formula & space group & system & functional & remark & result \\
\hline
Cr$_{2}$AgS$_{4}$ & I4$_{1}$/amd, #141 & Zn$_{Ag}$, 1 in every 4 substituted & hybrid DFT (HSE06) & - & average DOS within approximately ±0.4 eV of the Fermi level 0.252 states/eV per atom; spin polarization around the Fermi energy 51.98 %; total spin magnetic moment of the cell 21.37 Bohr magnetons; largest on-site spin moment 2.909 Bohr magnetons \\
natisite-type Na$_{2}$TiGeO$_{5}$ & - & Ga$_{Ge}$, 1 in every 4 substituted & hybrid DFT (HSE06) & - & energy of substitution 2.67 eV \\
Zn$_{4}$AsP$_{7}$ & P1, #1 & - & B1WC & - & median optical excitation energy 5.409 eV \\
Zr$_{5}$S$_{2}$Se$_{8}$ & P$\bar{1}$, #2 & Sb$_{S}$, 1 in every 4 substituted & DFT-LDA & - & calculated energy separation between the highest filled and lowest empty states 0.000 eV \\
Ba2Cu3O5 & Immm & (010) surface, 5.9 Å film & DFT (PBEsol) & - & E$_{surf}$ 0.83 J/m^2 \\
K$_{2}$ThAu$_{2}$Te$_{4}$(100) surface & C2/m, #12 & slab thickness = 8.1 Å & hybrid DFT (HSE06) & - & IP 4.68 eV \\
MgSc$_{3}$In$_{2}$ & - & (10$\bar{1}$0)-oriented film, thickness ≈ 9 Å, indexed as {211} in the underlying cubic cell, Ga substituted for the outermost In & DFT (PBEsol) & - & average DOS within approximately ±0.2 eV of the Fermi level 1.066 states/eV per atom \\
Ti$_{3}$CoPd$_{2}$ & P4/mmm, #123 & - & DFT (PBEsol) & - & average DOS within approximately ±0.2 eV of the Fermi level 1.318 states/eV per atom; spin polarization around the Fermi energy 3.14 %; largest on-site spin moment 0.298 Bohr magnetons \\
Mg$_{5}$Pt$_{6}$Al(001) surface & Immm, #71 & slab thickness = 12.4 Å & hybrid DFT (HSE06) & doubtful: it includes the strain energy of another functional's geometry & E$_{surf}$ 1.54 J/m^2 \\
In3GaAl2As6 & Cm & neutral As vacancy (next to 2 Ga and 2 In), 36-atom cell & DFT (r2SCAN) & - & calculated maximum gap around the Fermi energy 0.589 eV; calculated energy separation between the highest filled and lowest empty states 0.000 eV \\
In$_{2}$S$_{2}$Se & R$\bar{3}$m, #166 & - & MACE-MPA-0+D3(BJ) (machine-learned potential) & - & bulk modulus B 49 GPa \\
Zr$_{3}$S$_{2}$Se$_{4}$ & - & neutral S$_{Se}$ (site 2 of 2) in a sheet, simulation box of 27 atoms & DFT-LDA & - & IP 6.05 eV \\
Ti$_{3}$Ta$_{2}$Nb$_{2}$Ru$_{7}$ & Pm, #6 & neutral V$_{Ta}$ (site 1 of 2), relative to the pure elements, supercell of 28 atoms & r²SCAN+D3(BJ)-ATM & - & ΔE$_{f}$ 2.35 eV \\
Mg$_{3}$IrAu$_{2}$(110) surface & P4/mmm, #123 & slab thickness = 11.0 Å & DFT (PBEsol) & - & E$_{surf}$ 1.33 J/m^2 \\
Mn3Co4Ga & I4/mmm & - & GAM & - & average DOS within approximately ±0.4 eV of the Fermi level 1.122 states/eV per atom; spin polarization around the Fermi energy -25.57 %; largest on-site spin moment 3.243 Bohr magnetons \\
W$_{3}$MoC$_{2}$ & P2/m, #10 & neutral V$_{C}$ (site 3 of 4), relative to the pure elements, supercell of 36 atoms & mBEEF & doubtful: it includes the strain energy of another functional's geometry & ΔE$_{f}$ 0.67 eV \\
ScGe & Pnma & neutral Ge interstitial, 32-atom cell & DFT-LDA & - & average DOS within approximately ±0.4 eV of the Fermi level 0.524 states/eV per atom \\
Cs$_{3}$KTe$_{2}$Cl$_{8}$I$_{4}$ & P$\bar{4}$m2, #115 & - & WC & - & calculated energy gap 1.63 eV \\
L12 Pd3Sn & Pm-3m & Sb substituting for Pd, 1 in 24 & DFT (r2SCAN) & - & calculated energy separation between the highest filled and lowest empty states 0.000 eV \\
IrRh$_{2}$Pt(11$\bar{2}$0) surface & R$\bar{3}$m, #166 & slab thickness = 8.1 Å & hybrid DFT (HSE06) & - & calculated energy gap 0.00 eV \\
Ga$_{5}$AlAs$_{3}$Sb$_{3}$ & Pm, #6 & Fe$_{Ga}$ (site 3 of 5), 1 in every 10 substituted & hybrid DFT (HSE06) & - & calculated energy separation between the highest filled and lowest empty states 0.000 eV \\
RaPdO2 & Cmcm & - & r²SCAN+rVV10 & - & E$_{f}$ -1.76 eV atom⁻¹ \\
Hf$_{2}$Zn$_{2}$Ga(110) surface & Cmmm, #65 & slab thickness = 8.0 Å & hybrid DFT (HSE06) & - & E$_{vac}$ − E$_{F}$ 3.75 eV \\
Mg$_{2}$WRh$_{3}$ & P4/mmm, #123 & Pb$_{Mg}$, 1 in every 8 substituted & hybrid DFT (HSE06) & - & average DOS within approximately ±0.4 eV of the Fermi level 0.401 states/eV per atom \\
Ta$_{3}$WMo$_{8}$ & P1, #1 & vanadium on the Mo site (site 1 of 8), 1 in every 16 substituted & r²SCAN+SOC & - & average DOS within approximately ±0.4 eV of the Fermi level 0.473 states/eV per atom \\
Ag$_{2}$Cu$_{3}$Al & P2/m, #10 & - & DFT (PBEsol) & - & average DOS within approximately ±0.2 eV of the Fermi level 0.281 states/eV per atom; arithmetic mean of the Voigt and Reuss shear moduli 44.47 GPa; isotropic Young's modulus in the Voigt–Reuss–Hill (VRH) scheme 120.4 GPa; Poisson's ratio (Hill) 0.353; isotropic aggregate V$_{P}$ 4.730 km/s; v$_{t}$ (polycrystal) 2.252 km/s \\
YPd$_{5}$Al & P4/mmm, #123 & Ni$_{Pd}$ (12-fold site), 1 in every 20 substituted & optPBE-vdW & doubtful: it includes the strain energy of another functional's geometry & energy of substitution 0.99 eV \\
GaSF & Pnnm, #58 & 2D form, layer count 4 & DFT-LDA & - & conduction band minimum below the vacuum level 5.47 eV \\
Ti$_{2}$Ir$_{2}$CoCuAl$_{2}$ & P$\bar{4}$m2, #115 & neutral V$_{Ir}$ (site 2 of 2), relative to the pure elements, supercell of 32 atoms & PET-OMat-S (machine-learned potential) & - & ΔE$_{f}$ 2.74 eV \\
HfZrAg$_{2}$ & P4mm, #99 & - & OFR2 & doubtful: it includes the strain energy of another functional's geometry & E$_{f}$ -0.13 eV atom⁻¹ \\
Ti$_{2}$Ir$_{3}$Rh$_{3}$ & P$\bar{6}$m2, #187 & vanadium on the Ti site (site 2 of 2), 1 in every 6 substituted & DFT (r2SCAN) & - & energy of substitution 0.91 eV \\
TaRu$_{3}$Ni$_{3}$Al$_{5}$ & P4mm, #99 & Mn$_{Ru}$ (next to 8 Al, 1 Ni and 5 Ru), 1 in every 12 substituted & DFT (r2SCAN) & - & average DOS within approximately ±0.4 eV of the Fermi level 0.491 states/eV per atom; spin polarization around the Fermi energy -1.35 %; total spin magnetic moment of the cell 3.342 Bohr magnetons; largest on-site spin moment 3.234 Bohr magnetons \\